{"formula": "Zr₅Ru₄In", "sg": "No. 123", "case": "-2.4% strain applied along the [100] axis", "xc": "hybrid DFT (HSE06)", "theoretical band gap [eV]": 0.00}